First-principles data

MgCd4S2Se3 (Cm), N substituting for S (next to 4 Cd), 1 in 6 by r²SCAN => substitution energy E_sub 4.19 eV
Hf2RuRh (Fm-3m), Pd substituting for Rh, 1 in 8 by GGA-PBEsol => substitution energy E_sub 0.50 eV
Y2ZnO4 (No. 12), substitutional Hf impurity at the Y site (site 2 of 2), 1 in 8 by GGA-PBEsol (remark: doubtful: two programs disagree under PBEsol) => substitution energy E_sub 0.88 eV
NbMnPd14 (P4/mmm), Ag substituting for Pd (site 1 of 5), 1 in 28 by r²SCAN (remark: doubtful: it includes the strain energy of another functional's geometry) => substitution energy E_sub 0.00 eV
Cd3Zn2S3Te2 (No. 8), substitutional Hg impurity at the Cd site (site 2 of 3), 1 in 9 by WC (remark: doubtful: it includes the strain energy of another functional's geometry) => substitution energy E_sub 0.80 eV
AuCu7Sn8 (No. 10), substitutional In impurity at the Sn site (site 3 of 3), 1 in 16 by SOGGA (remark: doubtful: it includes the strain energy of another functional's geometry) => substitution energy E_sub 0.15 eV
Na2LiScCl6 (No. 146), substitutional Sr impurity at the Na site (site 2 of 2), 1 in 6 by vdW-DF-cx (remark: doubtful: it includes the strain energy of another functional's geometry) => substitution energy E_sub -0.65 eV
La3RuIn (No. 161), substitutional Ag impurity at the In site, 1 in 6 by PET-OMat-S (machine-learned potential) => substitution energy E_sub 0.70 eV